Calculations on one CH4 molecule in amorphous SiBCN with 8% H (modelled as Si28B24N54C8H10) (at one cell's bottleneck, in a ring of 4 Si, 3 B and 7 N atoms, centred 1.54 Å from the nearest atom of the undisturbed glass, closest contact H to B 1.56 Å) with rev-vdW-DF2 on r2SCAN+rVV10 geometries (remark: not checked against measurements; the glass is a bond-switching model; for the intact gas, which may also react with the glass; counted from a lower form of the glass) yield a barrier to diffusion (highest point of the easiest path through the glass, relative to the lowest site) of 4.71 eV.
With r2SCAN on r2SCAN+rVV10 geometries, we obtain for one Ar atom in Al₂SiO₅ (amorphous) (single-cell bottleneck in a ring containing 5 aluminum, 2 silicon and 7 oxygen atoms, center-to-nearest-atom distance 1.48 Å in the pristine glass, closest approach 2.46 Å between Ar and O) (remark: not checked against measurements; a learned potential made the glass; bonds of the glass change; counted from a lower form of the glass) a barrier to diffusion (highest point of the easiest path through the glass, relative to the lowest site) of 1.92 eV.
With r2SCAN+rVV10, we obtain for one Ar atom in Al₂O₃ (amorphous) (remark: not checked against measurements; a learned potential made the glass; in some cells the gas only turns or shifts at the saddle, or a lower path may be missing, or counted from a lower form of the glass) a barrier to diffusion (highest point of the easiest path through the glass, relative to the lowest site, median over 5 cells) of 3.79 eV and a barrier to diffusion with zero-point energy (highest point of the easiest path through the glass, relative to the lowest site, median over 5 cells) of 3.79 eV.
With r2SCAN on r2SCAN+rVV10 geometries, we obtain for one NO molecule in Si₄O₅N₂ (amorphous) (at the bottleneck of one cell, ring of 8 Si, 3 N and 5 O atoms, centered 1.97 Å from the nearest atom of the unperturbed glass, shortest contact O–O 2.41 Å) (remark: not checked against measurements; a learned potential made the glass; the search can miss sites where the gas takes an electron or reacts; a structure isn't fully relaxed) a barrier to diffusion (highest point of the easiest path through the glass, relative to the lowest site) of 0.96 eV.
With PBE0-D3(BJ) on r2SCAN+rVV10 geometries, we obtain for one NH3 molecule in hydrogenated a-Si containing 10 atomic percent hydrogen (represented by H₁₂Si₁₀₈) (at the diffusion bottleneck of one model cell, within a ring of 12 silicon atoms, centred 2.25 Å from the nearest atom of the undistorted glass, with a closest contact of 1.79 Å between H and H) (remark: not checked against measurements; a learned potential made the glass; bonds of the glass change; for the intact gas, which may also react with the glass; another electronic state may be lower; a lower path may be missing; counted from a lower form of the glass) a barrier to diffusion (highest point of the easiest path through the glass, relative to the lowest site) of 4.00 eV.
Calculations on one Kr atom in hydrogenated amorphous silicon carbonitride (SiCN:H) with 21% H (modelled as Si46N32C26H28) (at one cell's bottleneck, in a ring of 6 Si, 3 C and 3 N atoms, centred 0.7 Å from the nearest atom of the undisturbed glass, closest contact Kr to H 2.34 Å) with r2SCAN on r2SCAN+rVV10 geometries (remark: not checked against measurements; the glass is a bond-switching model; bonds of the glass change; counted from a lower form of the glass) yield a barrier to diffusion (highest point of the easiest path through the glass, relative to the lowest site) of 5.46 eV.
With rev-vdW-DF2 on r2SCAN+rVV10 geometries, we obtain for one H2 molecule in InGaZnO₄ (amorphous) (remark: not checked against measurements; a learned potential made the glass; for the intact gas, which may also react with the glass; in some cells the energy may include a settling of the glass, or a lower path may be missing, or the gas reacts beyond the saddle) a barrier to diffusion (highest point of the easiest path through the glass, relative to the lowest site, median over 5 cells) of 1.51 eV.
With rev-vdW-DF2 on r2SCAN+rVV10 geometries, we obtain for one Ar atom in AlN (amorphous) (at the bottleneck found in one amorphous cell, encircled by 6 Al and 6 N atoms, centered 1.91 Å from the closest unperturbed network atom, Ar and Al making the closest contact at 2.25 Å) (remark: not checked against measurements; a learned potential made the glass; bonds of the glass change; a lower path may be missing; counted from a lower form of the glass) a barrier to diffusion (highest point of the easiest path through the glass, relative to the lowest site) of 4.51 eV.
Calculations on one NH3 molecule in hydrogenated amorphous silicon nitride (SiN:H) with 20% H (modelled as Si44N62H26) (at one cell's bottleneck, in a ring of 7 Si and 7 N atoms, centred 1.45 Å from the nearest atom of the undisturbed glass, closest contact H to H 1.67 Å) with r2SCAN+rVV10 (remark: not checked against measurements; the glass is a bond-switching model; bonds of the glass change; for the intact gas, which may also react with the glass; a lower path may be missing; counted from a lower form of the glass) yield a barrier to diffusion (highest point of the easiest path through the glass, relative to the lowest site) of 3.21 eV.
Calculations on one NO molecule in amorphous organosilicate dielectric (SiCOH) averaging 0.67 methyl groups per silicon atom (simulated as Si₂₇C₁₈O₄₅H₅₄) with rev-vdW-DF2 on r2SCAN+rVV10 geometries (remark: not checked against measurements; the glass is a bond-switching model; the search can miss sites where the gas takes an electron or reacts; in some cells one of the path's saddles is unconfirmed, so the barrier may be too low, or the top is approximate, as no saddle converged, or what the saddle joins is unconfirmed, or a structure isn't fully relaxed) yield a barrier to diffusion (highest point of the easiest path through the glass, relative to the lowest site, median over 5 cells) of 0.43 eV.
With r2SCAN on r2SCAN+rVV10 geometries, we obtain for one H2 molecule in TiSi₂O₆ (amorphous) (remark: not checked against measurements; a learned potential made the glass; in some cells counted from a lower form of the glass) a barrier to diffusion (highest point of the easiest path through the glass, relative to the lowest site, median over 5 cells) of 0.50 eV.
With r2SCAN+rVV10, we obtain for one NH3 molecule in borophosphosilicate glass with three B and two P to 14 Si (modelled as Si28B6P4O75) (remark: not checked against measurements; the glass is a bond-switching model; in some cells a lower path may be missing, or a structure isn't fully relaxed, or the barrier is only a lower bound for its path) a barrier to diffusion (highest point of the easiest path through the glass, relative to the lowest site, median over 5 cells) of 1.52 eV and a barrier to diffusion with zero-point energy (highest point of the easiest path through the glass, relative to the lowest site, median over 5 cells) of 1.43 eV.
With r2SCAN on r2SCAN+rVV10 geometries, we obtain for one Ne atom in amorphous sp² network of BN (remark: not checked against measurements; the glass is a bond-switching model; in some cells counted from a lower form of the glass) a barrier to diffusion (highest point of the easiest path through the glass, relative to the lowest site, median over 5 cells) of 1.79 eV.
Calculations on one Kr atom in amorphous Si2N2O (at one cell's bottleneck, in a ring of 6 Si, 3 N and 3 O atoms, centred 1.46 Å from the nearest atom of the undisturbed glass, closest contact Kr to Si 2.24 Å) with rev-vdW-DF2 on r2SCAN+rVV10 geometries (remark: not checked against measurements; a learned potential made the glass; bonds of the glass change; counted from a lower form of the glass) yield a barrier to diffusion (highest point of the easiest path through the glass, relative to the lowest site) of 6.64 eV.